Within r2SCAN meta-GGA, Sc3Ir2In4 (space group P-6) is found to have a bulk modulus of 98 GPa.